DFT results

## SrPdCuGe2 in I-4m2
r2SCAN results
bulk modulus B$_0$: 84 GPa

## Bi$_2$Cu$_5$B$_4$O$_{14}$ in P$\bar{1}$, no. 2
r2SCAN results
bulk modulus B$_0$: 65 GPa

## Rh$_2$PdSn$_4$ in C2/m, no. 12
r2SCAN results
bulk modulus B$_0$: 102 GPa

## BaCu2 in P6/mmm
r2SCAN results
bulk modulus B$_0$: 43 GPa

## La$_{11}$V$_{12}$O$_{36}$ in P1, no. 1
r²SCAN+U results
bulk modulus B$_0$: 176 GPa

## orthorhombic lanthanum dititanate in Cmc2$_1$, no. 36
r2SCAN results
bulk modulus B$_0$: 141 GPa

## LaScPt in P4/nmm, no. 129
r2SCAN results
bulk modulus B$_0$: 79 GPa

## Zr6NiSe2 in P-62m
r2SCAN results
bulk modulus B$_0$: 128 GPa

## TaPd$_2$Au$_2$ in C2/m, no. 12
r2SCAN results
bulk modulus B$_0$: 206 GPa

## ordered GaSb$_{0.5}$P$_{0.5}$ in I$\bar{4}$2d, no. 122
r2SCAN results
bulk modulus B$_0$: 68 GPa

## CaCu$_2$ZnSi in Imm2, no. 44
r2SCAN results
bulk modulus B$_0$: 85 GPa

## rubidium iodate (RbIO$_3$) in R3m, no. 160
r2SCAN results
bulk modulus B$_0$: 26 GPa

## Mn2CuSn2 in Pmma
r2SCAN results
bulk modulus B$_0$: 76 GPa

## Zr3Ru2Ga4 in C2/m
r2SCAN results
bulk modulus B$_0$: 134 GPa

## Ba$_8$PdPt$_2$In in P2/m, no. 10
r2SCAN results
bulk modulus B$_0$: 20 GPa

## bismuthyl nitrate (BiO(NO$_3$)) in Pcca, no. 54
r²SCAN+rVV10 results
bulk modulus B$_0$: 66 GPa

## CrRh$_7$ in Fm$\bar{3}$m, no. 225
r2SCAN results
bulk modulus B$_0$: 258 GPa

## TiCrGe in P-62m
r2SCAN results
bulk modulus B$_0$: 120 GPa

## clinopyroxene CaZnGe2O6 in C2/c
r2SCAN results
bulk modulus B$_0$: 108 GPa

## MnAuZn2 in I-4m2
r2SCAN results
bulk modulus B$_0$: 112 GPa

## Ba$_2$SiSe$_2$S$_2$ in P2$_1$/m, no. 11
r²SCAN+rVV10 results
bulk modulus B$_0$: 32 GPa

## MgPtTeO6 in P-31c
r2SCAN results
bulk modulus B$_0$: 134 GPa

## Na3SbSe3 in P213
r²SCAN+rVV10 results
bulk modulus B$_0$: 24 GPa

## YScAg$_2$ in P4/mmm, no. 123
r2SCAN results
bulk modulus B$_0$: 80 GPa

## Ta$_3$SnB$_2$ in P6$_3$/mmc, no. 194
r2SCAN results
bulk modulus B$_0$: 195 GPa

## Sr$_2$GaGe in Amm2, no. 38
r2SCAN results
bulk modulus B$_0$: 38 GPa

## Ca$_2$MgPN in P4/mmm, no. 123
r2SCAN results
bulk modulus B$_0$: 77 GPa

## BaPtF6 in R-3m
r2SCAN results
bulk modulus B$_0$: 57 GPa

## TiV2Cr in Immm
r2SCAN results
bulk modulus B$_0$: 105 GPa

## CaCoNiGe$_2$ in I$\bar{4}$m2, no. 119
r2SCAN results
bulk modulus B$_0$: 94 GPa

## Sc4Ir2PdGa in R-3m
r2SCAN results
bulk modulus B$_0$: 138 GPa

## BiCr2IrO8 in Cmmm
r²SCAN+U results
bulk modulus B$_0$: 211 GPa